According to DFT (r2SCAN), triclinic Rb$_2$U$_3$O$_8$(TeO$_3$)$_2$ (P-1, no. 2) has a highest polar longitudinal frequency of 909 cm-1. At the r²SCAN and r²SCAN+rVV10 level, monoclinic Sr$_2$AlGeAs (P2$_1$/m, no. 11) shows a highest polar longitudinal frequency of 411 cm-1. According to DFT (r2SCAN), orthorhombic Mg$_5$Se$_4$S (Immm, no. 71) has a highest polar longitudinal frequency of 348 cm-1. According to r²SCAN and r²SCAN+rVV10, monoclinic POF (P2$_1$, no. 4) has a highest polar longitudinal frequency of 1000 cm-1. According to r²SCAN and r²SCAN+rVV10, SnIr2S5 (P2/m) has a highest polar longitudinal frequency of 425 cm-1. At the DFT (r2SCAN) level, orthorhombic Ag$_3$(NO$_3$)$_2$(N$_3$) (Cmc2$_1$, no. 36) shows a highest polar longitudinal frequency of 2141 cm-1. According to DFT (r2SCAN), orthorhombic Na$_2$PtS$_2$ (Cmc2$_1$, no. 36) has a highest polar longitudinal frequency of 357 cm-1. According to r²SCAN+U and HSE06, monoclinic K$_2$Li$_3$FeO$_4$ (P2$_1$/c, no. 14) has a highest polar longitudinal frequency of 705 cm-1. At the r²SCAN+U and HSE06 level, tetragonal Rb$_3$MnF$_7$ (P4/mbm, no. 127) shows a highest polar longitudinal frequency of 676 cm-1. According to r²SCAN and r²SCAN+rVV10, LaAgTeSe (P21/c) has a highest polar longitudinal frequency of 189 cm-1. According to r²SCAN+U and HSE06, Rb2Co(SO4)2·6H2O (P21/c) has a highest polar longitudinal frequency of 3510 cm-1. At the r²SCAN+U and HSE06 level, orthorhombic BiMoO$_4$ (Pnc2, no. 30) shows a highest polar longitudinal frequency of 795 cm-1. At the r²SCAN+U and HSE06 level, tetragonal MnCrAsO$_6$ (P4$_2$nm, no. 102) shows a highest polar longitudinal frequency of 823 cm-1. According to r²SCAN and r²SCAN+rVV10, CuC3N3H4Br (P-1) has a highest polar longitudinal frequency of 3260 cm-1. According to DFT (r2SCAN), grossular garnet Ca$_3$Al$_2$Si$_3$O$_{12}$ has a highest polar longitudinal frequency of 1001 cm-1. According to r²SCAN and r²SCAN+rVV10, monoclinic CsLiCl$_2$ (C2/c, no. 15) has a highest polar longitudinal frequency of 437 cm-1.